DFT results

Compound; Space group; System; Method; Remark; Result
clean (0001) surface of ruthenium; -; C atom (bonded to 3 H and C, and to Ru of the surface) of intact adsorbed Mo(NtBu)2(NMe2)2, surface coverage 0.63 nm⁻²; PBEsol ΔSCF on r²SCAN+rVV10 geometries; "not checked against measurements; partly dissociated, with a bond stretched by over 18%"; core-level C 1s binding-energy shift (relative to C bonded to 3 H and C in gaseous Mo(NtBu)2(NMe2)2, after adding the adsorbate-free surface's work function) -0.44 eV
second transition state of the Si-N bond-breaking wet-etch reaction of Si(NH₂)₂(OH)-NHSiH₃ (SiN_x cluster model) with aqueous HF₂⁻; -; "1 further explicit water, etchant at 1 mol/L, associative path; at this point: H transfer"; B3LYP-D4/C-PCM; -; "Si–N(leaving group) distance 1.805 angstrom; imaginary frequency magnitude 641 cm-1"
amorphous InZnO_x (In/Zn = 5/1); -; O atom (bonded to 2 In and 1 Zn at 1.99 to 2.09 Å), defect-free, melt-quenched sample 3; r²SCAN with semicore states; "such values missed their lab check; a learned potential made the glass"; ¹⁷O C_Q 3.58 MHz
S-doped AlP (F-43m, 6.25% of P sites substituted, 1.5×10²¹ cm⁻³); -; periodically doped with neutral impurities, r2SCAN cell parameters from before doping; r2SCAN meta-GGA; not checked against measurements; Δ(EF − E_CBM) on switching on spin-orbit coupling for the pristine host in the rigid-band approximation (RBA) at the same n-type carrier density 0.000 eV
Si-H bond oxidation by peracetic acid (CH3CO3H) together with HF in water, with the Si(SiH₃)₂F-H cluster representing silicon; -; multi-step oxidation pathway, 3 extra explicit waters, 1 mol L⁻¹ pre-associated etchant; ωB97M-V/C-PCM//B3LYP-D4; this method missed its lab check; "Gibbs energy change ΔG for forming the prereaction complex from the separated reactants at 25 °C 23.9 kJ mol⁻¹; Gibbs energy of the addition intermediate at 25 °C measured from the isolated reactants 45.7 kJ mol⁻¹; ΔG of TS2 relative to the separated reactants (H–O formation, Si–H and O–O cleavage, 2 H transfers, 25 °C) 107.9 kJ mol⁻¹; G(product complex) − G(separated reactants) at 25 °C -421.1 kJ mol⁻¹"
vacancy-compensated Ga-doped Hf₀.₅Zr₀.₅O₂ in the antipolar Pbca structure, 12.5% Ga on cation sites, 3.12% V_O on O sites; -; Hf₁₄Zr₁₄Ga₄O₆₂ SQS supercell, one configuration, matched to the polar phase's (111) plane at 0% biaxial strain, own lowest-energy orientation; GGA-PBEsol; not checked against measurements; "shortest pseudocubic lattice parameter 4.995 angstrom; intermediate pseudocubic lattice constant 5.051 angstrom; longest pseudocubic axis 5.223 angstrom"
α-AlF₃(112̄0); -; ligand transfer F* + HI → I* + HF, which hands I to a top Al atom (originally bonded to 5 F), 1.39 nm² slab cell; RPBE//r²SCAN+rVV10; "r2SCAN+rVV10 missed its lab check on barriers; a more strongly bound state lies off this path"; overall activation barrier including product desorption (maximum energy increase from any state to a subsequent one) 0.61 eV
InP; F-43m; Ge on P's site at the P core of the 90° Shockley partial, Burgers vector 1/6⟨112⟩, line along ⟨110⟩, glide plane (111), core structure: glide set, with the double-period reconstruction, one defect per 16.7 Å of line; HSE06 on r²SCAN geometries; "the same calculation in r2SCAN missed its lab check in Si; includes the potential of a charged line, which depends on the cell"; binding energy to the dislocation in charge state -1 (positive = attractive) 1.05 eV